Computed values

With r2SCAN, we obtain for a two-dimensional (2D) nanosheet of Mo3Se2STe3 a mean distance to the nearest neighbour of 2.547 Å, a height between the outermost atoms of 3.511 Å, a lattice constant a of 5.913 Å, a mean distance from Se to its 3 nearest neighbours of 2.559 Å and a mean distance from S to its 3 nearest neighbours of 2.418 Å.
With LDA, we obtain for arsenic at the sulfur position (next to 2 Hf and 1 Zr) in a sheet of HfZrS2Te2 (1 in every 12 substituted) (remark: doubtful: the k-mesh, or the interpolation on it, may be too coarse) a work function of 5.4 eV.
Calculations on CuSn4 (space group Ccce) with PBEsol yield a volume of 23 Å³ per atom.
With r2SCAN+D3(BJ), we obtain for tantalum at the germanium position in GeSSe (space group P3m1) (1 in every 9 substituted) a substitution energy of -2.4 eV.
Calculations on a CoNi2Si6(100) slab (space group I4/mmm) (slab thickness = 5.7 Å) with r2SCAN yield a work function of 5.1 eV.
Calculations on the (010) facet of HfZrO4 (HZO) (space group P21/m) (slab thickness = 3.6 Å) with HSE06@PBE yield a calculated band gap of 5.6 eV.
With PBE, we obtain for Au5Sn (space group R32) a density of states within about 0.4 eV of the Fermi level of 0.270 states/eV per atom.
Calculations on In2AlAs2Sb (space group P3m1) with PET-OMAD-S (machine-learned potential) yield an energy of formation of -0.2 eV per atom.